First-principles data

formula, system, method, remark, "shift of the local bands in cation layer 1 caused by the defect, measured from the Fermi energy [eV]", "shift of the local bands in cation layer 2 caused by the defect, measured from the Fermi energy [eV]", "shift of the local bands in cation layer 3 caused by the defect, measured from the Fermi energy [eV]", "shift of the local bands in cation layer 4 caused by the defect, measured from the Fermi energy [eV]", "shift of the local bands in cation layer 5 caused by the defect, measured from the Fermi energy [eV]", "shift of the local bands in cation layer 6 caused by the defect, measured from the Fermi energy [eV]"
a shorted capacitor of wurtzite Al0.67Sc0.33N (0001) between Ti-ended TiN(111) electrodes, "8 cation planes thick, ordered alloy with zigzag chains of the rarer cation, rock-salt TiN strained to fit the film, abrupt single-domain model, polarized from bottom to top, with one added H atom in the layer of cation plane 6 from the bottom, one per 55 Å², neutral cell, planes counted from the interface that the polarization points away from", r²SCAN+rVV10, not checked against measurements; the electrode is strained by up to 5.6%, -0.06, -0.24, -0.43, -0.56, -0.69, -0.89
short-circuited Mo(110)/Pca2_1-Hf0.5Zr0.5O2(001)/Mo(110) heterostructure, "8 cation planes thick, ordered alloy, bcc Mo strained to fit the film, abrupt single-domain model, polarization counted from cubic fluorite, polarized from bottom to top, with one added O atom in the bottom electrode, one per 79 Å², neutral cell, planes counted from the interface that the polarization points away from", r²SCAN+rVV10, not checked against measurements, -0.08, -0.23, -0.19, -0.14, -0.11, -0.08